bare Ru(0001), C atom (bonded to H and 2 C) of intact adsorbed Pt(MeCp)Me3, coverage 0.99 per nm² by RPBE ΔSCF on r²SCAN+rVV10 geometries (remark: not checked against measurements; partly dissociated, with a bond stretched by over 18%; at best metastable, as a reacted form is lower) -> core-level C 1s binding-energy shift (relative to C bonded to H, 2 C and Pt in gaseous Pt(MeCp)Me3, 1.43, 1.43 and 2.33 Å from its heavy neighbours, after adding the adsorbate-free surface's work function) -1.49 eV
α-Al2O3 in R-3c, C on Al's site next to Ca on Al's site, charge -2, atom: C with 2 O at 1.32 to 1.40 Å, 1 Al at 2.25 Å and 1 Ca at 2.79 Å, part of the defect by PBEsol ΔSCF on r²SCAN geometries (remark: such values missed their lab check; less sure, as charge may have moved towards the hole) -> core-level C 1s binding-energy shift (relative to C on Al's site at charge +1) -4.67 eV
(0001) surface of 4H-SiC with every top-layer Si atom terminated by a single OH, C atom (bonded to H, O and 2 C) of intact adsorbed AlMe2(OiPr), coverage 1.02 × 10¹⁴ cm⁻² by r²SCAN ΔSCF on r²SCAN+rVV10 geometries (remark: not checked against measurements; an idealized termination) -> core-level C 1s binding-energy shift (relative to C bonded to H, O and 2 C in gaseous AlMe2(OiPr)) -0.69 eV, initial-state part of the C 1s shift (relative to C bonded to H, O and 2 C in gaseous AlMe2(OiPr)) 0.35 eV, final-state (screening) part of the C 1s shift (relative to C bonded to H, O and 2 C in gaseous AlMe2(OiPr)) -1.04 eV
hydroxylated (-111) surface of monoclinic ZrO2 with 4.5 bridging OH groups per nm², C atom (in C6H18N3Zr; bonded to 3 H and N; one of 6 alike) of the adsorbed product of the step O-H* + Zr(NMe2)4 → O-Zr(NMe2)3* + HNMe2, coverage 0.75 × 10¹⁴ cm⁻² by HSE06 ΔSCF on r²SCAN+rVV10 geometries (remark: not checked against measurements; the product may have lower forms) -> core-level C 1s binding-energy shift (relative to C bonded to 3 H and N in gaseous Zr(NMe2)4, a mean over 8 such atoms) -0.79 eV
aminated monoclinic HfO2(001), with 3.8 bridging NH2 and 3.8 bridging OH per nm², C atom (bonded to H and 2 O) of intact adsorbed HCOOH, coverage 0.95 per nm² by r²SCAN ΔSCF on r²SCAN+rVV10 geometries (remark: not checked against measurements; the surface is metastable, as it has a lower form; at best metastable, as a reacted form is lower; less sure, as electrons probably drifted into a level that the hole pulls down) -> core-level C 1s binding-energy shift (relative to C bonded to H and 2 O in gaseous HCOOH) -1.71 eV, final-state (screening) part of the C 1s shift (relative to C bonded to H and 2 O in gaseous HCOOH) -2.25 eV
bare Cu(100) surface, C atom (bonded to 2 H and 2 C; one of 2 alike) of intact adsorbed Ru(EtCp)2, coverage 0.99 × 10¹⁴ cm⁻² by RPBE ΔSCF on r²SCAN+rVV10 geometries (remark: not checked against measurements; partly dissociated, with a bond stretched by over 18%) -> core-level C 1s binding-energy shift (relative to C bonded to 2 H and 2 C in gaseous Ru(EtCp)2, after adding the adsorbate-free surface's work function) -0.86 eV
TaN(100) (cubic, clean, distorted), C atom (bonded to 3 H and Pt; C-Pt 2.03 Å) of intact adsorbed Pt(MeCp)Me3, coverage 0.65 × 10¹⁴ cm⁻² by PBEsol ΔSCF on r²SCAN+rVV10 geometries (remark: not checked against measurements; the thin slab distorts; the surface is metastable, as it has a lower form; partly dissociated, with a bond stretched by over 18%; the slab is probably too thin, so it may be 0.4 eV off) -> core-level C 1s binding-energy shift (relative to C bonded to 3 H and Pt in gaseous Pt(MeCp)Me3, after adding the adsorbate-free surface's work function) -1.35 eV
bare Mo(110), C atom (in C4H12N2Ti; bonded to 3 H and N; C-N 1.44 Å) of the adsorbed product of the step Ti(NMe2)3* → Ti(NMe2)2* + NMe2* (earlier: Ti(NMe2)4 dissociates at its bond to NMe2), coverage 0.89 per nm² by r²SCAN ΔSCF on r²SCAN+rVV10 geometries (remark: not checked against measurements; the product may have lower forms; the hole is probably overscreened in this small cell) -> core-level C 1s binding-energy shift (relative to C bonded to 3 H and N in gaseous Ti(NMe2)4, a mean over 8 such atoms, after adding the adsorbate-free surface's work function) -0.54 eV, final-state (screening) part of the C 1s shift (relative to C bonded to 3 H and N in gaseous Ti(NMe2)4, a mean over 8 such atoms, after adding the adsorbate-free surface's work function) -1.94 eV
α-cristobalite SiO2(101) with 4.9 single silanols per nm², C atom (in C7H14HfN3; bonded to 3 H and N; one of 2 alike) of the adsorbed product of the step O-Hf(C5H5)(NMe2)2* + N2H4 → O-Hf(C5H5)(NMe2)(NHNH2)* + HNMe2 (earlier: HfCp(NMe2)3 binds at O-H and loses NMe2 as HNMe2), coverage 0.61 per nm² by HSE06 ΔSCF on r²SCAN+rVV10 geometries (remark: not checked against measurements; the product may have lower forms) -> core-level C 1s binding-energy shift (relative to C bonded to 3 H and N in gaseous HfCp(NMe2)3) 0.40 eV
bare (0001)-oriented slab of hexagonal La2O3, C atom (bonded to H and 2 C; one of 3 alike) of intact adsorbed pyridine, coverage 0.83 × 10¹⁴ cm⁻² by PBEsol ΔSCF on r²SCAN+rVV10 geometries (remark: not checked against measurements; a little less sure, as it converged slowly) -> core-level C 1s binding-energy shift (relative to C bonded to H and 2 C in gaseous pyridine, a mean over 3 such atoms) -0.55 eV
amorphous Ta2O5 with 4.7 OH groups/nm², C atom (in C3H7AlO; bonded to 3 H and C; 1.6 Å above the adsorbate-free surface's top heavy atom) of the adsorbed product of the step O-H* + O-AlMe(OiPr)* → (O)2Al(OiPr)* + CH4 (earlier: AlMe2(OiPr) monomer binds at O-H and loses Me as CH4), coverage 0.79 × 10¹⁴ cm⁻² by PBEsol ΔSCF on r²SCAN+rVV10 geometries (remark: not checked against measurements; one small patch, and a learned potential made the glass; the surface is metastable, as it has a lower form; the product may have lower forms) -> core-level C 1s binding-energy shift (relative to C bonded to 3 H and C in gaseous AlMe2(OiPr)) -0.62 eV
hydroxylated wurtzite ZnO(0001), with 5.6 bridging OH per nm², C atom (bonded to 2 O, and to O of the surface) of intact adsorbed CO2, coverage 0.92 per nm² by PBEsol ΔSCF on r²SCAN+rVV10 geometries (remark: not checked against measurements; the slab has an unscreened polarization field; a bond of the surface opens; less sure, as electrons probably drifted into a level that the hole pulls down) -> core-level C 1s binding-energy shift (relative to C bonded to 2 O in gaseous CO2) -5.47 eV
β-Si3N4 (10-10) surface without adsorbates, C atom (in CH3Ga; bonded to 3 H and Ga) of reacted GaMe3 (split into CH3Ga (on N) and 2 × CH3 (on Si)), coverage 0.76 × 10¹⁴ cm⁻² by PBEsol ΔSCF on r²SCAN+rVV10 geometries (remark: not checked against measurements; other products may be lower) -> core-level C 1s binding-energy shift (relative to C bonded to 3 H and Ga in gaseous GaMe3) 0.96 eV
bare W(110) surface, C atom (in C8H13Pt; bonded to H and 2 C) of reacted Pt(MeCp)Me3 (split into C8H13Pt (on W) and CH3 (on W)), coverage 0.88 × 10¹⁴ cm⁻² by r²SCAN ΔSCF on r²SCAN+rVV10 geometries (remark: not checked against measurements; other products may be lower) -> core-level C 1s binding-energy shift (relative to C bonded to H, 2 C and Pt in gaseous Pt(MeCp)Me3, a mean over 2 such atoms, after adding the adsorbate-free surface's work function) -1.71 eV, initial-state part of the C 1s shift (relative to C bonded to H, 2 C and Pt in gaseous Pt(MeCp)Me3, a mean over 2 such atoms, after adding the adsorbate-free surface's work function) 1.31 eV, final-state (screening) part of the C 1s shift (relative to C bonded to H, 2 C and Pt in gaseous Pt(MeCp)Me3, a mean over 2 such atoms, after adding the adsorbate-free surface's work function) -3.02 eV
bare GaAs(110), C atom (in C2H6Al; bonded to 3 H and Al; C-Al 1.97 Å) of the adsorbed product of the step AlMe3 → AlMe2* + Me*, coverage 0.74 per nm² by PBEsol ΔSCF on r²SCAN+rVV10 geometries (remark: not checked against measurements; the product may have lower forms) -> core-level C 1s binding-energy shift (relative to C bonded to 3 H and Al in gaseous AlMe3) -1.17 eV
SiO2-covered 4H-SiC(11-20), C atom (bonded to 1 C at 1.51 Å and 3 Si at 1.96 to 1.99 Å; 1.6 Å from the defect's centre; 5.5 Å into the 4H-SiC from the interface) at a Si vacancy (charge +2; 6.8 Å into the 4H-SiC from the interface) in a stack by r²SCAN ΔSCF on HSE06 geometries (remark: atoms' shifts narrowly missed their lab check; one small model of the interface; atoms move off their sites) -> core-level C 1s binding-energy shift (relative to the mean line inside the 4H-SiC without the defect) 1.79 eV
bare, unpassivated (100) MgO, C atom (bonded to O and Co; one of 2 alike) of intact adsorbed CoCp(CO)2, coverage 0.71 × 10¹⁴ cm⁻² by HSE06 ΔSCF on r²SCAN+rVV10 geometries (remark: not checked against measurements; less sure, as electrons probably drifted into a level that the hole pulls down) -> core-level C 1s binding-energy shift (relative to C bonded to O and Co in gaseous CoCp(CO)2) -0.33 eV
bare rutile-phase SnO2 (110) substrate, C atom (in C5H7O2; bonded to O and 2 C; one of 2 alike) of reacted acetylacetone (enol) (split into C5H7O2 (on Sn) and H (on O)), coverage 0.78 × 10¹⁴ cm⁻² by r²SCAN ΔSCF on r²SCAN+rVV10 geometries (remark: not checked against measurements; other products may be lower; less sure, as electrons probably drifted into a level that the hole pulls down) -> core-level C 1s binding-energy shift (relative to C bonded to O and 2 C in gaseous Hacac, C-O 1.25 Å, C-C 1.43 to 1.50 Å) 0.05 eV, final-state (screening) part of the C 1s shift (relative to C bonded to O and 2 C in gaseous Hacac, C-O 1.25 Å, C-C 1.43 to 1.50 Å) -1.54 eV